{"compound": "orthorhombic ScHfNO₂", "space_group": "I2₁2₁2₁, #24", "system": "biaxially strained by +2% in the (001) plane", "method": "HSE", "electron effective mass [mₑ]": 0.64}